DFT results

We ran mBEEF on C6H2F4O2 (P2_1/c) (at a pressure of 1.5 GPa) and found that its mean electron effective mass is 0.62 m_e.
When SnBrI (Pnma) (+1.5% biaxial strain in the (001) plane) is calculated with r²SCAN+rVV10, the mean electron effective mass is 0.44 m_e.
We ran AK13 on AlGa4NP4 (P1) (-2.4% biaxial strain in the (001) plane) (remark: doubtful) and found that its mean electron effective mass is 0.40 m_e.
We ran HSE06+D3(BJ) on C6Cl2P2S4 (P2_1/c) and found that its mean electron effective mass is 1.47 m_e.